Simulation summary

| crystal | space group | system | theory | remark | maximum zone-center phonon frequency (no LO-TO splitting) [cm^-1] |
|---|---|---|---|---|---|
| trigonal Cs₂YLuS₄ | #164 | fixed Cs₂LaLuS₄ cell | r2SCAN+D3(BJ)-ATM | without LO-TO splitting | 287 |
| rhombohedral Y₃C₂ | #166 | - | rVV10 | without LO-TO splitting | 514 |
| trigonal LaAl₂Si₂ | #164 | biaxially strained by +1% in the (0001) plane | HISS | without LO-TO splitting | 375 |
| hexagonal TiNiSb | #186 | - | PET-OMat-S (machine-learned potential) | without LO-TO splitting | 235 |
| cubic GeF₃ | #225 | - | GGA-PBEsol | without LO-TO splitting | 593 |
| ZrMn2O6 | P-31m | - | r²SCAN | not the ground state; without LO-TO splitting | 767 |
| rhombohedral CuGePSe | #160 | - | GGA-PBEsol | without LO-TO splitting | 378 |
| rhombohedral LuFClI | #160 | - | r2SCAN+D3(BJ) | without LO-TO splitting | 350 |